DFT results

kinetic Monte Carlo on r2SCAN (VASP) predicts that O adsorbed on monolayer Pt on Ir(111) after exposure to 100 L of O₂ at 300 K has an O coverage of 0.00 ML.